Calculated properties

the aqueous cleavage of the Si-O bond of Si(OSiH3)(OH)2-OSiH3 (a cluster model of SiO2) by HF with H3PO4 (3 further explicit waters, etchant at 1 mol/L, its parts already together, associative path) was studied in r2SCAN-D4/SMD//B3LYP-D4 (remark: this method missed its lab check), where its ΔG‡ at 25 °C (maximum rise in G from the reactants or any prior minimum) equals 53.4 kJ/mol and its base-10 logarithm of the per-bond Eyring rate in s⁻¹ at 25 °C and a pre-associated etchant concentration of 1 mol L⁻¹ equals 3.4. Within ωB97M-V/SMD//B3LYP-D4, the aqueous cleavage of the Zn-O bond of Zn(OH)(H2O)2-OIn(OH)2(H2O) (a cluster model of an oxide of In, Ga, Zn or Sn, such as IGZO or ITO) by H2O2 (keeping its O-O bond) (3 further explicit waters, etchant at 1 mol/L, a path on which the metal first binds the new group) (remark: this method missed its lab check; the metal has fewer neighbors than in many solids, so may react far more easily than its film; the metal may hold too few waters; ωB97M-V's barriers on metals are below measured ones; forms with a further bridge, which can be much lower, were left out) is found to have a ΔG‡ at 25 °C (maximum rise in G from the reactants or any prior minimum) of 31.9 kJ/mol and a common logarithm of the transition-state theory (TST) rate per bond per second in 1 molar etchant at 25 °C of 7.2. Within r2SCAN-D4/SMD//B3LYP-D4, HO2⁻-mediated Ge–H bond oxidation of the SiGe model cluster Ge(GeH3)2(SiH3)–H in aqueous solution (oxidation in a single elementary step, 1 molar etchant, 3 more waters included explicitly) (remark: this method missed its lab check; B3LYP-D4 and ωB97M-V disagree, so the saddle may be misplaced; ωB97M-V's barriers for Ge and SiGe are far above those from measured etch rates) is found to have a ΔG‡ at 25 °C (maximum rise in G from the reactants or any prior minimum) of 66.7 kJ/mol and a common logarithm of the transition-state theory (TST) rate per bond per second in 1 molar etchant at 25 °C of 1.1. Within r2SCAN-D4/SMD//B3LYP-D4, the cleavage of the Si–Ge bond by aqueous OH⁻ in the SiH3-GeH3 cluster model of SiGe (microsolvated by 3 extra waters, 1 mol/L etchant, associative route) (remark: this method missed its lab check; ωB97M-V's barriers for Ge and SiGe are far above those from measured etch rates) is found to have a ΔG‡ at 25 °C (maximum rise in G from the reactants or any prior minimum) of 51.6 kJ/mol and a common logarithm of the transition-state theory (TST) rate per bond per second in 1 molar etchant at 25 °C of 3.8.